Relaxed structures from a DFT study of an ordered monolayer of the alcohol C8H18O (R-OH → RO* + H*, R = octyl, H* on a surface anion) on bare rutile TiO2(110)

They can include metastable forms, forms that only their symmetry keeps from distorting, and reference structures, such as a clean host or a free molecule. Many lattices were held, and may come from another functional. Learned potentials proposed many of the starting structures, and made any amorphous part.

A slab (16 C, 40 H, 28 O and 12 Ti atoms), relaxed in rev-vdW-DF2 with the first 18 atoms held:
96
Lattice="4.7614 3.4867 0 -3.8299 5.23 0 0 0 42" pbc="T T F"
H -3.136 5.734 1
H -0.756 7.477 1
H -0.01 4.998 1.433
H 2.371 6.741 1.433
O -1.346 6.812 1.391
O 1.035 8.555 1.391
O -1.915 2.615 2.001
O 0.466 4.358 2.001
Ti 0 0 3.27
Ti 2.381 1.743 3.27
O 0.441 1.895 3.27
Ti -0.725 3.487 3.27
O 2.821 3.639 3.27
O -1.89 5.078 3.27
Ti 1.656 5.23 3.27
O 0.491 6.821 3.27
O -1.915 2.615 4.538
O 0.466 4.358 4.538
O -3.793 5.196 5.316
O -1.41 6.939 5.324
O 0.053 2.428 6.52
O 2.442 4.176 6.525
Ti -2.614 6.062 6.511
Ti -0.207 7.824 6.515
O -1.453 4.502 6.607
O 0.919 6.239 6.608
Ti -1.881 2.584 6.674
Ti 0.508 4.316 6.661
O 2.362 1.779 7.857
O -3.818 5.228 7.902
O 0.551 4.249 8.548
O -1.835 2.525 8.551
Ti -1.406 6.937 9.653
Ti -3.773 5.178 9.814
O 0.489 6.752 9.818
O -1.823 5.074 9.878
Ti -0.661 3.433 9.983
Ti 1.707 5.177 9.985
O 0.508 1.817 10.057
O 2.9 3.556 10.076
O -1.937 2.663 11.115
O 0.485 4.358 11.11
H -2.812 3.972 11.854
O 1.277 8.202 11.933
H -0.473 7.069 12.231
H 0.847 3.684 12.687
C 0.206 7.732 12.807
H 3.465 3.393 13.102
H -0.79 2.19 13.277
O 1.005 3.238 13.554
H 1.319 6.085 13.657
C -0.262 2.782 14.05
C 0.746 6.966 14.004
H -0.912 3.647 14.301
H -1.111 5.91 14.299
H 1.444 7.611 14.569
C -0.409 6.517 14.904
H 0.558 1.045 14.995
H 2.846 2.176 15.215
C -0.008 1.946 15.287
H 2.81 4.466 15.393
H 0.556 4.81 15.827
H 0.656 2.522 15.958
C 3.494 5.037 16.049
C 0.013 5.72 16.139
H 2.943 5.949 16.344
H -1.909 4.772 16.412
H 0.731 6.315 16.736
H 4.341 3.289 16.998
C -1.183 5.35 17.018
C 3.831 4.223 17.297
H -1.713 6.275 17.31
H 1.894 3.31 17.591
H -0.19 1.298 17.9
H -0.35 3.605 18.002
C 2.632 3.89 18.177
C -0.848 4.552 18.279
H 2.118 4.827 18.461
H 1.941 7.193 18.494
H -0.116 5.112 18.891
C -2.089 4.252 19.12
H -0.352 7.385 19.159
C 3 3.113 19.44
H -2.579 5.205 19.385
H 1.042 2.273 19.792
H 3.768 3.675 20.008
H -1.359 2.475 20.162
C 1.811 2.833 20.355
C -1.817 3.451 20.392
H 1.338 3.792 20.639
H 2.012 6.748 20.95
H -1.128 3.987 21.065
H -1.161 6.325 21.353
C 2.199 2.058 21.613
H 1.324 1.843 22.247
H 2.923 2.626 22.219

A slab (16 C, 40 H, 28 O and 12 Ti atoms), relaxed in rev-vdW-DF2 with the first 18 atoms held:
96
Lattice="4.7614 3.4867 0 -3.8299 5.23 0 0 0 42" pbc="T T F"
H -3.136 5.734 1
H -0.756 7.477 1
H -0.01 4.998 1.433
H 2.371 6.741 1.433
O -1.346 6.812 1.391
O 1.035 8.555 1.391
O -1.915 2.615 2.001
O 0.466 4.358 2.001
Ti 0 0 3.27
Ti 2.381 1.743 3.27
O 0.441 1.895 3.27
Ti -0.725 3.487 3.27
O 2.821 3.639 3.27
O -1.89 5.078 3.27
Ti 1.656 5.23 3.27
O 0.491 6.821 3.27
O -1.915 2.615 4.538
O 0.466 4.358 4.538
O 0.007 0.016 5.323
O 2.381 1.755 5.328
O -1.475 4.527 6.535
Ti -2.633 6.104 6.529
O 0.902 6.265 6.524
Ti -0.24 7.857 6.524
O 0.031 2.453 6.593
Ti -1.915 2.629 6.635
O 2.423 4.204 6.582
Ti 0.472 4.369 6.663
O -3.8 5.19 7.899
O -1.422 6.967 7.89
O 0.438 4.425 8.534
O 2.777 6.181 8.533
Ti 2.344 1.801 9.724
O 0.413 1.913 9.823
Ti 4.737 3.514 9.791
Ti -0.792 3.526 9.92
O 2.816 3.672 9.863
O -1.896 5.156 9.986
Ti 1.627 5.278 9.979
O 0.427 6.877 10.071
O -1.884 2.586 11.07
O 0.467 4.325 11.112
H 1.114 3.127 11.701
O 0.112 0.203 12.007
H 0.647 1.061 12.112
O 1.648 2.306 12.054
H -2.107 4.225 12.595
H 1.037 7.007 12.743
C -3.142 4.441 12.902
H 2.882 3.593 13.106
C 2.214 2.742 13.308
H -1.009 7.129 13.679
H 0.699 4.091 14.081
H 0.311 2.373 14.252
C 1.134 3.105 14.328
C -3.188 4.889 14.359
H 4.463 3.69 14.551
H -2.367 5.601 14.557
H -2.15 3.158 15.183
H 0.846 6.506 15.177
C 1.678 7.217 15.354
C 1.707 3.085 15.749
H 2.394 2.219 15.838
H 2.332 3.983 15.923
H -0.016 2.12 16.621
C 1.621 7.718 16.799
C 0.665 2.96 16.861
H 0.034 3.868 16.904
H 0.763 8.412 16.9
H -2.237 4.836 17.015
H 0.587 6.004 17.608
H 2.347 5.933 17.792
C 1.479 6.618 17.847
H 1.987 1.827 18.131
C 1.317 2.706 18.22
H 1.973 3.561 18.478
H -0.323 1.606 19.101
C 1.343 7.164 19.268
H 0.471 7.846 19.313
C 0.333 2.46 19.361
H -0.334 3.337 19.473
H -2.533 4.298 19.51
H 0.306 5.452 20.076
H 2.06 5.401 20.286
C 1.185 6.075 20.329
H 1.673 1.282 20.574
C 1.03 2.175 20.691
H 1.712 3.014 20.927
H -0.626 1.123 21.647
C 1.029 6.629 21.743
H 0.112 7.234 21.832
C 0.059 1.963 21.851
H -0.558 2.862 22.017
H 1.88 7.278 22.011
H 0.974 5.823 22.492
H 0.589 1.741 22.79

A slab (16 C, 40 H, 28 O and 12 Ti atoms), relaxed in rev-vdW-DF2 with the first 18 atoms held:
96
Lattice="-6.2106 3.4867 0 -4.7614 -3.4867 0 0 0 42" pbc="T T F"
H -10.278 0.504 1
H -7.898 2.247 1
H -7.152 -0.232 1.433
H -4.771 1.511 1.433
O -8.488 1.582 1.391
O -6.107 3.325 1.391
O -6.676 -0.872 2.001
O -4.296 0.872 2.001
Ti -2.381 -1.743 3.27
O -4.321 -1.591 3.27
O -9.032 -0.152 3.27
Ti -5.486 0 3.27
Ti 0 0 3.27
O -1.94 0.152 3.27
O -6.651 1.591 3.27
Ti -3.105 1.743 3.27
O -6.676 -0.872 4.538
O -4.296 0.872 4.538
O -8.56 1.717 5.317
O -6.177 3.458 5.325
O -4.708 -1.055 6.533
O -2.325 0.691 6.533
Ti -9.736 0.862 6.517
Ti -7.384 2.58 6.513
O -8.605 -0.729 6.597
O -6.22 1.019 6.596
Ti -6.653 -0.904 6.656
Ti -4.27 0.841 6.675
O -4.767 -3.463 7.858
O -8.577 1.738 7.911
O -6.622 -0.937 8.541
O -4.23 0.784 8.547
Ti -6.188 3.463 9.649
Ti -8.525 1.668 9.834
O -9.041 -0.199 9.892
O -6.596 1.592 9.907
Ti -5.464 -0.081 9.956
O -1.877 0.087 10.022
Ti -3.09 1.683 10.007
O -4.26 -1.674 10.065
O -6.669 -0.887 11.088
O -4.325 0.873 11.116
O -8.339 1.555 12.02
H -7.402 1.386 12.379
H -3.791 -0.875 12.51
H -2.288 0.06 12.636
H -5.312 1.029 12.559
C -2.752 -0.92 12.855
O -6.016 1.116 13.26
H -5.569 -0.922 13.474
H -7.283 -0.514 13.521
C -6.285 -0.179 13.858
C -2.683 -1.208 14.342
H -4.407 -2.527 14.408
H -9.084 0.108 14.454
H -7.839 2.283 14.669
C -3.385 -2.476 14.83
H -3.151 -0.332 14.829
C -6.24 -0.11 15.375
H -7.843 -1.535 15.606
H -6.236 -2.257 15.674
H -5.201 0.052 15.716
H -6.814 0.767 15.714
C -6.82 -1.378 16.001
C -3.455 -2.504 16.359
H -6.555 3.083 16.548
H -4.969 2.324 16.615
H -4.013 -1.616 16.71
H -8.644 1.102 16.769
C -10.294 -0.275 16.952
C -6.871 -1.34 17.528
H -3.759 0.769 17.75
H -2.175 0.004 17.82
H -5.848 -1.202 17.927
H -7.438 -0.448 17.851
C -2.735 0.898 18.148
C -10.352 -0.254 18.48
H -5.656 1.091 18.734
H -7.241 1.852 18.675
H -4.704 -2.851 18.816
H -9.33 -0.128 18.885
C -6.219 1.975 19.079
C -2.79 0.931 19.677
H -2.908 -1.212 19.93
H -4.474 -0.407 19.887
H -3.334 1.835 20.007
H -6.525 -2.446 20.08
C -3.445 -0.313 20.282
C -6.27 1.99 20.605
H -6.714 1.064 21.008
H -5.261 2.092 21.034
H -6.868 2.836 20.974
C -3.488 -0.311 21.81
H -3.963 -1.226 22.198
H -2.475 -0.253 22.24
H -4.059 0.549 22.194

A slab (16 C, 42 H, 41 O and 18 Ti atoms), relaxed in rev-vdW-DF2 with the first 27 atoms held:
117
Lattice="-8.5913 1.7433 0 1.4492 -6.9734 0 0 0 42" pbc="T T F"
H -6.449 -4.726 1
H -4.068 -2.983 1
H -1.687 -1.239 1
H -3.322 -5.462 1.433
H -0.941 -3.719 1.433
O -4.658 -3.648 1.391
O -2.277 -1.905 1.391
H -7.152 -0.232 1.433
O -8.488 1.582 1.391
O -0.466 -4.358 2.001
O -6.676 -0.872 2.001
O -4.296 0.872 2.001
O -5.202 -5.382 3.27
Ti -1.656 -5.23 3.27
O -2.821 -3.639 3.27
Ti -4.761 -3.487 3.27
Ti 0.725 -3.487 3.27
O -6.701 -3.335 3.27
O -0.441 -1.895 3.27
Ti -2.381 -1.743 3.27
O -4.321 -1.591 3.27
Ti -5.486 0 3.27
Ti 0 0 3.27
O -1.94 0.152 3.27
O -0.466 -4.358 4.538
O -6.676 -0.872 4.538
O -4.296 0.872 4.538
O -4.739 -3.513 5.294
O -2.327 -1.749 5.307
O -8.582 1.71 5.322
Ti -3.519 -2.623 6.404
Ti -5.977 -4.414 6.531
O -7.086 -2.777 6.533
O -4.713 -1.043 6.532
O -0.893 -6.283 6.557
O -2.393 -4.219 6.578
O -0.008 -2.475 6.607
Ti -6.647 -0.897 6.605
Ti -4.273 0.85 6.617
O -6.215 1.014 6.571
Ti -0.444 -4.374 6.678
Ti -1.128 -0.856 6.657
O -4.747 -3.475 7.828
O -7.109 -5.214 7.88
O -2.402 -1.759 7.877
O -0.415 -4.433 8.555
O -6.611 -0.911 8.558
O -4.269 0.826 8.563
Ti -4.735 -3.507 9.603
Ti -2.323 -1.81 9.732
O -0.415 -1.926 9.81
Ti -1.678 -5.338 9.901
O -2.828 -3.677 9.903
Ti -7.757 -1.721 9.878
O -5.159 -5.352 9.977
O -6.649 -3.356 9.983
O -4.274 -1.666 10.035
Ti -5.448 -0.036 10.039
O -1.914 0.096 9.964
Ti -8.551 1.728 10.076
O -6.694 -0.874 11.115
O -4.257 0.861 11.125
O -0.489 -4.313 11.174
H -0.977 -3.619 11.687
O -0.013 -0.156 11.932
O -1.943 -2.019 11.961
H -1.245 -1.314 12.162
H -3.959 -2.114 12.386
H -5.185 -5.284 12.559
H -6.195 -2.953 12.649
C -3.02 -1.987 12.946
C -6.202 -5.097 12.957
H -2.939 0.144 12.962
H 0.121 -5.213 13.504
C -6.322 -3.668 13.483
H -2.89 -2.854 13.619
C -3.025 -0.674 13.698
H -5.173 -0.536 13.819
H -7.823 1.153 13.777
H -7.54 -1.215 14.059
C 0.96 -5.112 14.214
H -5.469 -3.511 14.173
H -2.143 -0.621 14.363
H -2.777 -5.296 14.452
C -4.307 -0.471 14.503
C -7.658 -1.978 14.853
H 0.804 -5.875 15.003
H -1.217 -3.502 14.98
C -2.864 -6.095 15.216
H -4.428 -1.285 15.243
H -6.456 1.031 15.431
H -6.782 -1.865 15.52
C -0.341 -3.445 15.655
H -0.179 -1.283 15.656
H -1.963 -6.01 15.85
H -3.923 -3.697 15.979
C -5.557 1.126 16.065
H -0.484 -4.254 16.398
C -0.347 -2.1 16.385
H -2.493 -1.873 16.443
C -4.104 -4.479 16.743
H -6.243 -4.2 16.779
H -5.646 0.335 16.835
C -1.644 -1.828 17.148
H -8.082 -0.316 17.085
H -0.047 -6.623 17.179
H -3.248 -4.419 17.441
H -5.185 -1.985 17.442
C -5.397 -4.156 17.49
H -1.814 -2.644 17.874
C -1.66 -0.487 17.879
H -5.591 -4.945 18.24
C -5.373 -2.789 18.173
H -2.625 -0.316 18.383
H -0.867 -0.437 18.642
H -6.33 -2.569 18.673
H -4.576 -2.737 18.933

A slab (16 C, 42 H, 41 O and 18 Ti atoms), relaxed in rev-vdW-DF2 with the first 27 atoms held:
117
Lattice="7.142 5.2301 0 -3.8299 5.23 0 0 0 42" pbc="T T F"
H -3.136 5.734 1
H -0.756 7.477 1
H 1.625 9.221 1
H -0.01 4.998 1.433
H 2.371 6.741 1.433
O -1.346 6.812 1.391
H 4.751 8.485 1.433
O 1.035 8.555 1.391
O 3.415 10.299 1.391
O -1.915 2.615 2.001
O 0.466 4.358 2.001
O 2.846 6.102 2.001
Ti 0 0 3.27
Ti 2.381 1.743 3.27
O 0.441 1.895 3.27
Ti -0.725 3.487 3.27
Ti 4.761 3.487 3.27
O 2.821 3.639 3.27
O -1.89 5.078 3.27
Ti 1.656 5.23 3.27
O 5.202 5.382 3.27
O 0.491 6.821 3.27
Ti 4.037 6.973 3.27
O 2.871 8.565 3.27
O -1.915 2.615 4.538
O 0.466 4.358 4.538
O 2.846 6.102 4.538
O -3.784 5.223 5.322
O -1.449 6.935 5.311
O 0.971 8.705 5.294
Ti -0.251 7.814 6.408
O 2.436 4.189 6.528
O 4.802 5.93 6.537
Ti 2.196 9.612 6.525
O 0.045 2.441 6.561
Ti -1.896 2.597 6.606
O -1.459 4.498 6.6
Ti 2.865 6.082 6.62
O 0.926 6.249 6.566
O 3.299 7.982 6.576
Ti 0.492 4.34 6.675
Ti -2.645 6.064 6.652
O 4.759 3.486 7.828
O -1.402 6.99 7.877
O 3.299 10.448 7.881
O 0.538 4.319 8.551
O 2.874 6.05 8.565
O 5.251 7.783 8.551
Ti 0.951 8.702 9.605
Ti -1.394 6.916 9.741
O -1.856 5.053 9.808
O 0.524 1.889 9.933
Ti -0.746 3.369 9.863
Ti 1.764 5.232 9.921
O 0.541 6.834 9.942
O 2.844 8.532 9.947
O 2.87 3.59 10.019
O 5.22 5.311 9.997
Ti 4.061 6.943 10.041
Ti 3.346 10.411 10.018
O -1.879 2.617 11.101
O 2.855 6.074 11.135
O 0.415 4.4 11.176
H -0.154 5.062 11.645
O -3.674 5.232 11.882
O -1.339 6.483 11.974
H -2.236 6.063 12.181
H 2.987 3.956 12.524
H 5.402 4.838 12.6
C 2.632 9.914 12.894
H 0.357 7.069 12.972
H 2.823 8.822 12.955
C -0.736 7.119 13.136
H 1.539 3.365 13.331
H -0.303 2.136 13.387
C 2.641 3.32 13.355
H -0.974 6.49 14.012
H 3.278 5.941 14.059
H 5.289 6.965 14.107
C 6.745 5.366 14.224
C -0.762 1.62 14.251
H -3.151 5.239 14.455
H 4.262 3.731 14.738
C 3.164 3.87 14.683
H -0.203 4.306 14.801
H 1.739 5.493 14.796
C 2.834 5.35 14.883
H 6.197 4.829 15.02
H 2.743 3.287 15.524
H -1.774 3.891 15.494
C -0.331 2.287 15.555
C -0.685 3.769 15.641
H 0.764 2.171 15.678
H 3.481 7.959 15.666
C 3.309 5.882 16.234
H -0.027 6.427 16.24
H 4.401 5.723 16.327
H 1.908 7.531 16.348
H -0.785 1.754 16.414
C 2.996 7.36 16.461
H -1.666 6.059 16.785
C -0.282 4.413 16.968
H 2.849 5.284 17.045
C -0.598 5.907 17.03
H 0.801 4.259 17.14
H 3.591 9.983 17.314
H -0.797 3.894 17.798
C 3.446 7.867 17.832
H 4.535 7.71 17.936
H 2.022 9.511 18.005
C 3.11 9.339 18.069
C -0.295 6.541 18.386
H -0.496 7.625 18.381
H 2.975 7.249 18.618
H 0.761 6.397 18.664
H 3.446 9.68 19.061
H -0.913 6.089 19.179

A slab (16 C, 42 H, 41 O and 18 Ti atoms), relaxed in rev-vdW-DF2 with the first 27 atoms held:
117
Lattice="-8.5913 1.7433 0 1.4492 -6.9734 0 0 0 42" pbc="T T F"
H -6.449 -4.726 1
H -4.068 -2.983 1
H -1.687 -1.239 1
H -3.322 -5.462 1.433
H -0.941 -3.719 1.433
O -4.658 -3.648 1.391
O -2.277 -1.905 1.391
H -7.152 -0.232 1.433
O -8.488 1.582 1.391
O -0.466 -4.358 2.001
O -6.676 -0.872 2.001
O -4.296 0.872 2.001
O -5.202 -5.382 3.27
Ti -1.656 -5.23 3.27
O -2.821 -3.639 3.27
Ti -4.761 -3.487 3.27
Ti 0.725 -3.487 3.27
O -6.701 -3.335 3.27
O -0.441 -1.895 3.27
Ti -2.381 -1.743 3.27
O -4.321 -1.591 3.27
Ti -5.486 0 3.27
Ti 0 0 3.27
O -1.94 0.152 3.27
O -0.466 -4.358 4.538
O -6.676 -0.872 4.538
O -4.296 0.872 4.538
O -7.115 -5.205 5.323
O -4.782 -3.499 5.311
O -2.37 -1.734 5.291
Ti -3.581 -2.637 6.409
O -2.407 -4.205 6.531
O -0.019 -2.457 6.528
Ti -1.137 -0.821 6.517
O -0.904 -6.26 6.576
O -7.1 -2.761 6.605
O -4.728 -1.028 6.575
Ti -6.675 -0.864 6.607
Ti -4.298 0.869 6.611
O -6.229 1.031 6.555
Ti -5.983 -4.375 6.675
Ti -0.472 -4.34 6.664
O -2.358 -1.783 7.81
O -4.713 -3.497 7.893
O -0.003 -0.026 7.886
O -2.883 -6.045 8.555
O -0.501 -4.29 8.551
O -6.706 -0.797 8.56
Ti -2.382 -1.727 9.583
Ti -4.77 -3.47 9.769
O -6.696 -3.296 9.828
O -1.998 0.142 9.833
Ti -1.745 -5.231 9.883
Ti -7.826 -1.626 9.872
O -4.283 -1.562 9.882
O -2.809 -3.581 9.994
O -0.487 -1.87 10.015
Ti -5.478 0.023 10.03
Ti 1.395 -6.901 10.069
O -5.227 -5.32 10.053
O -2.825 -6.079 11.113
O -6.637 -0.937 11.126
O -0.406 -4.408 11.174
H 0.146 -5.078 11.647
O 1.087 -6.716 11.88
O -4.812 -3.131 11.973
H -5.483 -2.423 12.111
H -1.311 -2.304 12.449
H -2.356 -0.019 12.376
H -5.101 -5.114 12.487
C -1.35 -0.163 12.822
H -2.732 -4.302 13.048
C -4.876 -4.172 13.003
H -7.615 -0.034 13.237
C -1.178 -1.599 13.288
H 0.178 -6.458 13.694
H -5.72 -3.942 13.673
C -3.57 -4.299 13.767
H -5.087 0.527 13.838
H 0.044 -4.015 13.856
C 0.159 -1.865 13.974
H -2.007 -1.792 13.995
H -3.429 -3.433 14.439
C -3.57 -5.61 14.561
C 0.207 -3.242 14.631
H -6.233 -1.756 14.662
H -8.256 0.656 14.745
H -1.43 -5.681 14.836
H -4.481 -5.67 15.186
H -0.64 -3.338 15.337
H -3.9 -0.995 15.313
C -2.339 -5.818 15.446
C -7.081 -1.773 15.376
H -7.263 -3.931 15.453
H -6.885 -0.942 16.083
C -3.759 -0.228 16.1
H -2.301 -5.036 16.23
H -4.939 -3.322 16.214
C -7.084 -3.09 16.15
H -1.607 -0.442 16.189
H -2.654 -2.683 16.694
H -4.628 -0.331 16.777
H 0.652 -4.839 16.853
C -5.789 -3.34 16.92
C -2.474 -0.539 16.869
H -7.399 1.459 17.025
H -0.303 -2.228 17.522
C -2.467 -1.938 17.49
H -5.618 -2.499 17.617
C -5.783 -4.655 17.696
H -2.322 0.218 17.663
H -4.823 -4.817 18.213
C -1.163 -2.282 18.209
H -3.313 -2.03 18.195
H -6.583 -4.674 18.455
H -1.192 -3.301 18.63
H -0.968 -1.583 19.038

A slab (8 C, 22 H, 27 O and 12 Ti atoms), relaxed in rev-vdW-DF2 with the first 18 atoms held:
69
Lattice="-6.2106 3.4867 0 -4.7614 -3.4867 0 0 0 42" pbc="T T F"
H -10.278 0.504 1
H -7.898 2.247 1
H -7.152 -0.232 1.433
H -4.771 1.511 1.433
O -8.488 1.582 1.391
O -6.107 3.325 1.391
O -6.676 -0.872 2.001
O -4.296 0.872 2.001
Ti -2.381 -1.743 3.27
O -4.321 -1.591 3.27
O -9.032 -0.152 3.27
Ti -5.486 0 3.27
Ti 0 0 3.27
O -1.94 0.152 3.27
O -6.651 1.591 3.27
Ti -3.105 1.743 3.27
O -6.676 -0.872 4.538
O -4.296 0.872 4.538
O -10.96 -0.002 5.302
O -8.571 1.748 5.303
Ti -6.647 -0.884 6.541
Ti -7.355 2.638 6.46
O -4.731 -1.03 6.576
O -8.599 -0.72 6.563
O -2.338 0.722 6.582
Ti -9.656 0.949 6.632
O -6.227 1.019 6.56
Ti -4.293 0.892 6.692
O -6.185 3.463 7.844
O -8.585 1.732 7.893
O -6.674 -0.843 8.571
O -4.317 0.905 8.582
Ti -6.209 3.484 9.625
Ti -7.822 -1.665 9.9
O -4.354 -1.625 9.933
Ti -5.551 -0.018 9.934
O -1.899 0.169 9.931
O -9.061 -0.149 9.979
Ti -2.401 -1.701 10.148
O -6.621 1.643 10.058
O -6.684 -0.861 11.104
O -4.217 0.801 11.21
H -3.691 0.18 11.764
O -2.645 -1.594 11.96
H -5.23 2.9 12.145
H -4.598 -1.751 12.637
C -3.577 -2.071 12.937
C -9.735 -0.096 13.098
H -8.692 -0.397 13.307
H -6.209 0.919 13.267
H -3.336 -1.57 13.895
H -0.74 -0.304 13.965
C -5.867 1.326 14.237
C -5.914 2.855 14.178
H -4.813 1.004 14.349
H -6.869 -1.225 14.411
H -10.408 -0.203 15.164
H -7.757 1.013 15.246
C -6.607 -0.814 15.407
C -6.698 0.713 15.364
H -2.911 0.083 15.519
H -5.555 -1.112 15.589
H -8.552 -1.144 16.285
H -6.372 1.127 16.338
C -7.505 -1.449 16.47
C -2.651 0.513 16.502
H -1.629 0.179 16.744
H -3.335 0.077 17.248
H -7.24 -1.039 17.462

A slab (8 C, 22 H, 27 O and 12 Ti atoms), relaxed in rev-vdW-DF2 with the first 18 atoms held:
69
Lattice="4.7614 3.4867 0 -3.8299 5.23 0 0 0 42" pbc="T T F"
H -3.136 5.734 1
H -0.756 7.477 1
H -0.01 4.998 1.433
H 2.371 6.741 1.433
O -1.346 6.812 1.391
O 1.035 8.555 1.391
O -1.915 2.615 2.001
O 0.466 4.358 2.001
Ti 0 0 3.27
Ti 2.381 1.743 3.27
O 0.441 1.895 3.27
Ti -0.725 3.487 3.27
O 2.821 3.639 3.27
O -1.89 5.078 3.27
Ti 1.656 5.23 3.27
O 0.491 6.821 3.27
O -1.915 2.615 4.538
O 0.466 4.358 4.538
O 0.01 0.008 5.304
O -1.445 6.974 5.301
Ti 1.173 0.861 6.467
Ti -1.919 2.621 6.54
O 0.919 6.257 6.547
O 0.026 2.46 6.592
Ti 3.482 2.549 6.618
O 2.424 4.216 6.588
O -1.466 4.51 6.553
Ti 0.466 4.364 6.701
O -3.788 5.188 7.847
O -1.427 6.976 7.877
O -1.95 2.675 8.569
O 0.444 4.421 8.587
Ti 0.017 0.022 9.63
O 0.39 1.888 9.848
Ti -0.796 3.488 9.896
O 2.877 3.694 9.906
Ti 1.693 5.33 9.945
O -1.899 5.13 10.031
O 0.488 6.869 10.028
Ti 2.35 1.828 10.08
O -1.899 2.636 11.105
O 0.539 4.273 11.218
H 1.021 3.602 11.764
O 2.177 1.955 11.904
H -3.571 5.29 12.342
H -1.057 5.368 12.675
C -1.704 6.217 12.955
H -0.389 2.378 13.097
C -3.12 5.74 13.251
H 2.699 4.025 13.409
C -0.213 1.576 13.835
H -1.279 6.695 13.858
H -3.031 4.902 13.966
H 2.054 6.312 14.145
C 3.2 4.494 14.277
H 0.359 4.59 14.648
H 0.289 2.042 14.705
C 2.288 5.544 14.906
H 3.376 3.684 15.012
C 0.985 4.98 15.474
H 2.84 6.061 15.715
H 0.029 6.908 15.652
H -1.798 5.176 15.945
H 1.21 4.11 16.123
C 0.191 6.011 16.278
C -1.153 5.489 16.782
H 0.805 6.351 17.133
H -1.018 4.611 17.436
H -1.699 6.254 17.357

A slab (8 C, 22 H, 27 O and 12 Ti atoms), relaxed in rev-vdW-DF2 with the first 18 atoms held:
69
Lattice="-6.2106 3.4867 0 -4.7614 -3.4867 0 0 0 42" pbc="T T F"
H -10.278 0.504 1
H -7.898 2.247 1
H -7.152 -0.232 1.433
H -4.771 1.511 1.433
O -8.488 1.582 1.391
O -6.107 3.325 1.391
O -6.676 -0.872 2.001
O -4.296 0.872 2.001
Ti -2.381 -1.743 3.27
O -4.321 -1.591 3.27
O -9.032 -0.152 3.27
Ti -5.486 0 3.27
Ti 0 0 3.27
O -1.94 0.152 3.27
O -6.651 1.591 3.27
Ti -3.105 1.743 3.27
O -6.676 -0.872 4.538
O -4.296 0.872 4.538
O -4.755 -3.478 5.326
O -8.58 1.75 5.319
Ti -3.546 -2.597 6.513
Ti -7.4 2.614 6.507
O -4.722 -1.036 6.588
O -8.615 -0.707 6.553
O -2.339 0.708 6.591
O -6.239 1.036 6.557
Ti -6.67 -0.867 6.677
Ti -4.293 0.884 6.692
O -8.581 1.734 7.914
O -6.173 3.459 7.854
O -6.7 -0.836 8.562
O -4.323 0.916 8.563
Ti -4.757 -3.473 9.644
Ti -2.372 -1.721 9.812
O -4.337 -1.625 9.921
O -1.891 0.174 9.884
Ti -5.523 -0.013 10.006
O -6.673 1.633 10.012
Ti -3.132 1.758 10.023
O -9.072 -0.119 10.054
O -6.68 -0.882 11.134
O -4.249 0.775 11.138
H -3.457 -0.691 11.862
O -2.681 -1.307 12
H -6.112 2.204 12.18
H -1.676 0.454 12.539
C -1.808 -0.574 12.924
C -6.683 2.227 13.121
H -8.675 -0.924 13.282
H -6.839 1.169 13.398
H -4.347 -2.946 13.942
H -2.354 -0.509 13.883
C -5.841 2.946 14.179
C -4.415 2.396 14.253
H -6.435 -0.89 14.431
H -4.454 1.297 14.388
H -8.312 0.631 15.238
H -6.331 2.867 15.169
C -6.909 -1.008 15.427
C -8.34 -0.469 15.372
H -6.937 -2.097 15.623
H -4.124 -0.783 15.552
H -8.834 -0.642 16.348
H -6.014 0.76 16.285
C -4.616 -0.876 16.536
C -6.041 -0.327 16.486
H -4.609 -1.945 16.804
H -3.996 -0.339 17.272
H -6.518 -0.441 17.477
